HSE06 gives substrate-free 1L 2H-MoS2 with one Mn adatom (remark: such sites, shapes and spins missed their lab check) a Mn height above the top atomic layer in charge state +1 of 1.85 Å, a Bader partial charge on the Mn atom, cell charge +1 of 0.87 e, a nearest-neighbor distance of the Mn atom (to S) in the 0 charge state of 2.60 Å, a Mn height above the top atomic layer in charge state 0 of 1.83 Å and a Bader partial charge on the Mn atom, cell charge 0 of 0.77 e.